Computed values

Q: What does r²SCAN+rVV10 give for amorphous Al22.2B11.7Na5.9Ti2.1O58.1 (remark: a learned potential made the glass)?
A: The density is 2.683 g/cm3, the modulus of elasticity is 84.9 GPa, the mean number of nearest neighbours around a cation is 4.22, the average distance between bonded atoms is 1.837 Å and the formation energy is -2.93 eV atom⁻¹.

Q: What does r²SCAN with HSE06's shift give for amorphous germanium-antimony-tellurium-sulfur (22 at.% Ge, 23 at.% Sb, 42 at.% Te and 13 at.% S) (remark: a learned potential made the glass; this method failed a lab check: Tauc gap, between like materials)?
A: The calculated optical band gap (Tauc) is 0.623 eV.

Q: What does r²SCAN with HSE06's shift give for amorphous Al8.7Hf8.4Ta7.7Nb7.4O67.7 (remark: a learned potential made the glass)?
A: The calculated optical band gap (Tauc) is 4.45 eV and the optical constant n at 633 nm is 1.975.

Q: What does r²SCAN with HSE06's shift give for amorphous Ba23Te77 oxide (remark: a learned potential made the glass)?
A: The calculated optical band gap (Tauc) is 3.70 eV and the optical constant n at 633 nm is 2.046.

Task: estimate the r²SCAN with HSE06's shift result for amorphous Zr25.3Al10.8Hf4O29.9N29.9 (remark: a learned potential made the glass).
Answer: calculated optical band gap (Tauc) 3.17 eV and optical constant n at 633 nm 2.452

Task: estimate the r²SCAN+rVV10 result for amorphous Si oxynitride with 69% N (remark: a learned potential made the glass).
Answer: density 2.831 g/cm3, modulus of elasticity 193 GPa, mean number of nearest neighbours around a cation 4.00, average distance between bonded atoms 1.714 Å and formation energy -1.56 eV atom⁻¹

Q: What does r²SCAN with HSE06's shift give for amorphous Si33.6Al5.9O29N31.4 (remark: a learned potential made the glass)?
A: The calculated optical band gap (Tauc) is 5.18 eV and the optical constant n at 633 nm is 1.823.

Task: estimate the r²SCAN with HSE06's shift result for amorphous B61Si22Ca17 oxide (remark: a learned potential made the glass).
Answer: calculated optical band gap (Tauc) 7.19 eV and optical constant n at 633 nm 1.540

Task: estimate the r²SCAN with HSE06's shift result for amorphous Ge28Si20Te30Se22 (remark: a learned potential made the glass; this method failed a lab check: Tauc gap, between like materials).
Answer: calculated optical band gap (Tauc) 0.966 eV

Q: What does r²SCAN+rVV10 give for amorphous Al17Zr10.8Hf5.4Si2.9O63.8 (remark: a learned potential made the glass)?
A: The density is 5.027 g/cm3, the modulus of elasticity is 143 GPa, the mean number of nearest neighbours around a cation is 5.44, the average distance between bonded atoms is 1.971 Å and the formation energy is -3.41 eV atom⁻¹.

Q: What does r2SCAN give for amorphous Si18.8Y12Al3.3La2.2O63.8 (remark: a learned potential made the glass)?
A: The static relative permittivity is 9.26.

Q: What does r²SCAN+rVV10 give for amorphous Si22.5Zn12.8Sr3.5O61.2 (remark: a learned potential made the glass)?
A: The density is 3.317 g/cm3, the modulus of elasticity is 59.3 GPa, the mean number of nearest neighbours around a cation is 4.22, the average distance between bonded atoms is 1.868 Å and the formation energy is -2.64 eV atom⁻¹.